Simulation summary

Within GAM, ordered Ga0.5Al0.5P0.25As0.75 (Pmm2) is found to have an incompressibility of 62 GPa.
an InNi2Y(10-10) slab (P6_3/mmc) (slab thickness = 11.3 Å) was studied in LDA (remark: doubtful: it includes the strain energy of another functional's geometry), where its surface energy equals 1.83 J/m2.
Ga substituting for Si in TiPdSi (Pnma) (1 in 16) was studied in optB86b-vdW, where its computed HOMO-LUMO energy gap ΔEHL equals 0.000 eV.
Within r2SCAN+D3(BJ)-ATM, PdMo2Hf3 (Cmmm) is found to have a density of electronic states g(E) within roughly 0.4 eV on either side of the Fermi level of 0.940 states/eV per atom.
Within HSEsol, Ge on the As site (Ge_As) in Co2CuAs2O8 (P-1) (substituted fraction x = 1/8) (remark: doubtful) is found to have a computed largest energy gap near the Fermi level of 0.997 eV.
Within HSE06, the neutral Zn vacancy (V_Zn) (site 2 of 3) in Zn9Ag2Ca (C2/m) (supercell size: 36 atoms) is found to have a density of electronic states g(E) within roughly 0.4 eV on either side of the Fermi level of 0.240 states/eV per atom.
Within rVV10, Cl on the Se site (Cl_Se) (site 3 of 7) in ordered In0.125Ga0.875Te0.125Se0.875 (P3m1) (substituted fraction x = 1/21) is found to have a computed HOMO-LUMO energy gap ΔEHL of 0.000 eV.
an Au2RbAsS4(100) slab (I222) (slab thickness = 9.3 Å) was studied in PBEsol, where its surface energy equals 0.28 J/m2.
Within LDA, the neutral Se vacancy (V_Se) (site 5 of 5) in ordered ZrSnS1.5Se2.5 (P3m1) (supercell size: 36 atoms) (remark: doubtful) is found to have a computed largest energy gap near the Fermi level of 0.346 eV.
SnIn2ZnSb4 (I-42m) was studied in PET-MAD-S 1.6 (machine-learned potential), where its minimum optical phonon frequency ω_min at the Γ point (imaginary modes negative) equals 48.96 cm^-1.
Within r2SCAN, Pb on the Cu site (Pb_Cu) in CuLaCaSe2Te (Cmcm) (substituted fraction x = 1/6) is found to have a computed largest energy gap near the Fermi level of 0.727 eV and a computed HOMO-LUMO energy gap ΔEHL of 0.000 eV.
Within r2SCAN, a (110) film of Zr2NbIn (about 12 Å thick) is found to have a density of electronic states g(E) within roughly 0.2 eV on either side of the Fermi level of 1.075 states/eV per atom.